Simulation summary

At the r2SCAN level, FeRu4ZnGa2 in P4/mmm shows a formation energy of -0.18 eV per atom.
At the r2SCAN level, MnFe₂Rh₃ in P4/mmm shows an electrons per atom (filled shells, Mn 3d) of 5.5, a band centre from the Fermi level (filled shells, Mn 3d) of -2.64 eV, an electrons per atom (filled shells, Fe 3d) of 6.4, a band centre from the Fermi level (filled shells, Fe 3d) of -4.14 eV, an electrons per atom (filled shells, Rh 4d) of 8.4 and a band centre from the Fermi level (filled shells, Rh 4d) of -2.99 eV.
According to HSE06, ZnTi₅N₆ in C2/m has a calculated band gap of 0.00 eV.
According to r2SCAN, C49 hafnium disilicide has a states at the Fermi level of 0.21 per eV per atom.